Calculated properties

| crystal | symmetry | case | theory | remark | average DOS within approximately ±0.4 eV of the Fermi level [states/eV per atom] |
|---|---|---|---|---|---|
| ZrTaSiGe3 | Pmm2 | 1 + 1 superlattice | BEEF-vdW | - | 0.529 |
| Sc2AuTl | P4/mmm | - | TM | - | 0.860 |
| Au<sub>2</sub>Ba<sub>2</sub>GaSn | P2<sub>1</sub>/c | SL with (m, n) = (2, 2) | HISS | - | 0.484 |
| BaFeLa<sub>2</sub> | R3m | - | r²SCAN+rVV10 | - | 1.178 |
| CaPd<sub>2</sub>SiSn | I4mm | - | optB88-vdW | - | 0.508 |
| Pd<sub>2</sub>S | P6<sub>3</sub>/mmc | - | optPBE-vdW | - | 0.587 |
| ScCo2Ga2 | I4/mmm | - | DFT (PBEsol) | - | 0.919 |
| HfMoO<sub>8</sub>Ta<sub>2</sub> | P2/m | SL with (m, n) = (2, 2) | rev-vdW-DF2 | - | 0.233 |
| AsTe<sub>2</sub>Y<sub>3</sub> | P-3m1 | - | r2SCAN meta-GGA | - | 0.470 |
| CdRu<sub>4</sub>Y<sub>6</sub>Zn | P4/mmm | SL with (m, n) = (2, 2) | r2SCAN meta-GGA | doubtful: differences from other cells or methods may come from unequal k-meshes, smearings or other settings | 0.601 |
| GaNZr<sub>3</sub> | Cmcm | - | HSE06 hybrid DFT | - | 0.413 |
| AlPtW | P4/nmm | - | DFT-LDA | - | 0.460 |
| Bi<sub>2</sub>CuIn<sub>4</sub>NiPd<sub>2</sub> | P3m1 | SL with (m, n) = (1, 1) | AM05 | - | 0.437 |
| Ti3In | Pmmn | - | DFT-LDA | - | 1.169 |
| AgInSSe | R3m | SL with (m, n) = (1, 1) | DFT (PBEsol) | doubtful: the average over energy may be far from the value at the Fermi level itself, and can even change the other way | 0.329 |
| MnTiW | I4mm | - | optB86b-vdW | - | 0.502 |